Simulation summary

According to HSE06-D3(BJ)//r²SCAN+rVV10 with a CCSD(T) cluster correction, the etch step (*N)2(*NH)Si(OH) + HCl(g) → (*N)2(*NH)SiCl + H2O(g) (HCl replacing OH) on β-Si3N4(0001) with OH and NH coverages of 6.0 and 6.0 nm⁻² (in-plane cell area of 1.50 nm²) (remark: r2SCAN+rVV10 missed its lab check on barriers; a lower path may exist; the surface is metastable, as it has a lower form) has an activation barrier relative to the adsorbed reactants of 1.98 eV, a transition-state energy minus the sum of the isolated reactant energies of 1.71 eV and a transition-state energy relative to the adsorbed products of 1.80 eV. According to RPBE//r²SCAN+rVV10, the reaction AsH3(g) → AsH2* + H* (dissociative adsorption) at the two atoms of one dimer (bare Ge and bare Ge) on clean Si0.5Ge0.5(001)-2×1, strained to the lattice of Si (−2.0%) (2.36 nm² cell) (remark: r2SCAN+rVV10 missed its lab check on barriers; one random arrangement of the alloy) has an activation barrier relative to the adsorbed state of 0.79 eV, a ΔE‡ measured from the infinitely separated reactants of 0.57 eV and a backward reaction barrier of 1.54 eV. According to rev-vdW-DF2//r²SCAN+rVV10, the reaction O-H* + Si(nPr)Cl3 → O-Si(nPr)Cl2* + HCl (first ligand exchange) on α-cristobalite SiO2(101) with single silanols (one OH per surface Si) at 4.9 per nm² (surface supercell of 1.63 nm²) (remark: r2SCAN+rVV10 missed its lab check on barriers; a higher saddle may lie on the way) has an activation barrier relative to the adsorbed state of 0.82 eV, a ΔE‡ measured from the infinitely separated reactants of 0.28 eV, a barrier for the back reaction of the adsorbed products of 1.16 eV and an overall energy barrier including desorption (largest rise from any state to a later one) of 0.82 eV. At the HSE06-D3(BJ)//r²SCAN+rVV10 with a ωB97M-V cluster correction level, the etch step (*Ge)SiCl3 + *Ge-Cl → *Ge-*Ge + SiCl4(g) (SiCl4 leaving, with a neighbour's Cl; once the site has reacted with 2 Cl2; Ge in place of three of the site's Si neighbours) on Si(100)-(2×1), with one Cl on each dimer atom (1.18 nm² cell) (remark: r2SCAN+rVV10 missed its lab check on barriers; includes the strain of a crowded layer) shows an activation energy of 0.50 eV.